Simulation summary

With r2SCAN, we obtain for an O vacancy in a stack of amorphous HfO2 and amorphous SiO2 between TiN(001) electrodes with 1.7 more O per nm² (9.1 Å from the electrode's outer plane at interface 1 (with the amorphous HfO2) and 3.2 Å from the boundary between the oxides, in the amorphous HfO2, at a site bonded to 4 Hf, 8.6×10¹³ per cm²) (remark: one site in one model; includes a wider rearrangement of the stack; not checked against measurements) a formation energy with E_F at the electrode Fermi level, relative to O2 molecules of 5.62 eV, a ΔE_scav for O from this site to an interstitial position in the bulk-like part of the electrode (< 0 favourable) of 7.15 eV, an E_scav(O), this site → pre-existing V_N in the electrode (negative = exothermic) of 1.04 eV and an energy change on moving this site's O atom to the closer interface (negative if energetically favorable) of 0.93 eV.

Calculations on Ti migration by the interstitial mechanism in HfN [Fm-3m] with RPBE on r2SCAN geometries (remark: not checked against measurements) yield an activation energy for migration in three dimensions of 0.76 eV and a formation energy of the highest transition state for Ti migration, referenced to bulk Ti of 9.60 eV.

Calculations on the transition state of the gas-phase protolysis Rh(Me-amd)(CO)2 + HCOOH → Rh(HCOO)(CO)2 + HMe-amd (singlet path; HMe-amd: N,N'-dimethylacetamidine, Me-amd: N,N'-dimethylacetamidinate) with ωB97X-D3(BJ) yield an imaginary frequency ν‡ (absolute value) of 47 cm^-1 and a sum of Hirshfeld charges on the atoms of the first reactant of 0.38 e.

Calculations on the gas-phase dissociative ionization e⁻ + RuCp(SiH3)(CO)2 → Ru(SiH3)(CO)2⁺ (rearranged) + Cp + 2 e⁻ with PBE0-D3(BJ)//ωB97X-D3(BJ) (remark: not checked against measurements) yield a thermochemical reaction threshold ΔE(0 K) of 11.69 eV.